Computed values

At the r²SCAN with HSE06's shift level, a-Se-In (12 at.% In, balance Se) shows a theoretical optical band gap E_g from the Tauc plot of 1.446 eV.
At the r²SCAN with HSE06's shift level, a-S-In-Ge (10 at.% In and 5 at.% Ge, balance S) shows a theoretical optical band gap E_g from the Tauc plot of 2.195 eV.
At the r²SCAN+U with HSE06's shift level, amorphous Si87La13 oxide (remark: a learned potential made the glass) shows a theoretical optical band gap E_g from the Tauc plot of 6.680 eV and a RI at 633 nm of 1.550.
At the r²SCAN+U with HSE06's shift level, amorphous silicon lanthanum aluminum oxide (La/(Si+La+Al) = 0.26, Al/(Si+La+Al) = 0.14) (remark: a learned potential made the glass) shows a theoretical optical band gap E_g from the Tauc plot of 6.540 eV and a RI at 633 nm of 1.672.